orthorhombic Zr3BiN (Cmcm), (150) face
functional: r2SCAN meta-GGA
surface energy: 1.2 J/m²

hexagonal Co3Ni (P63/mmc), (10-10) face
functional: r2SCAN meta-GGA
surface energy: 2.4 J/m²

orthorhombic lead hexafluorozirconate (Cmme), (111) face
functional: r2SCAN meta-GGA
surface energy: 0.4 J/m²

BaCu2Te2 (Pnma), (101) surface
functional: r2SCAN meta-GGA
surface energy: 0.5 J/m²

triclinic DyPd7Au4 (P-1), (12-2) face
functional: RPBE
surface energy: 0.9 J/m²

orthorhombic La2Ni2Ir (Immm), (011) face, spin-paired calculation
functional: r²SCAN+rVV10
surface energy: 1.4 J/m²

monoclinic Ni5Pd7 (C2/m), (40-3) face
functional: r2SCAN meta-GGA
surface energy: 1.6 J/m²

tetragonal lithium aluminum oxide (I-42d), (111) face
functional: r2SCAN meta-GGA
surface energy: 1.7 J/m²

orthorhombic NiRu5Al6 (Immm), (100) face, spin-paired calculation
functional: r2SCAN meta-GGA
surface energy: 2.4 J/m²

orthorhombic barium orthosilicate, (001) face
functional: r²SCAN+rVV10
surface energy: 0.8 J/m²

cubic CaHg3Sn (Pm-3m), (100) face
functional: r2SCAN meta-GGA
surface energy: 0.5 J/m²

Fe2Rh (Cmcm), (001) surface
functional: r2SCAN meta-GGA
surface energy: 2.3 J/m²

hexagonal Sc3Ni2Al4 (P-6), (21-31) face, spin-paired calculation
functional: r2SCAN meta-GGA
surface energy: 1.8 J/m²

monoclinic Fe5Ga2Si (C2/m), (100) face
functional: r2SCAN meta-GGA
surface energy: 1.6 J/m²

triclinic K8Ag8Bi7RhCl40 (P-1), (10-1) face
functional: r2SCAN meta-GGA
surface energy: 0.1 J/m²

orthorhombic Cd2ZnS3 (Cmc21), (110) face
functional: r²SCAN+rVV10
surface energy: 0.6 J/m²